DFT results

formula; space group; system; functional; remark; result
Ge3Sn5; Cm; -; PW91; -; electronic DOS in a window of about ±0.4 eV centered on the Fermi energy 0.152 states/eV per atom
BiSbSe2Te; C2/m; 2D slab, number of layers: 1; PBE+D3(BJ); -; enthalpy of formation -0.18 eV per atom
Ti4Si3Ge; P2/m; neutral Ti vacancy (V_Ti) (site 2 of 5), supercell size: 32 atoms; DFT (PBE); -; electronic DOS in a window of about ±0.4 eV centered on the Fermi energy 0.665 states/eV per atom
TaNb2N3; P-6m2; Ru-on-Nb substitution (Ru_Nb), 1 in every 8 substituted; RPBE; doubtful: it includes the strain energy of another functional's geometry; substitutional energy 3.59 eV
NbMoN2; P-6m2; (11-20) surface, 5.9 Å thick film; DFT (PBE); -; "avg. NN distance rNN 2.076 Å; film thickness t from the outermost nuclear positions 4.392 Å; shortest interatomic contact 2.029 Å"
Mg2ZnCl6; -; sheet; PBE+D3(BJ); -; ionization energy 7.90 eV
C; R-3m; Sb substituting for C, under +0.5% of biaxial strain in the (111) plane, 1 in 32; DFT (PBEsol); -; substitutional energy 14.98 eV
NaH (sodium hydride); Fm-3m; (110) surface, 6.8 Å thick film; r2SCAN meta-GGA; -; ionization energy 4.42 eV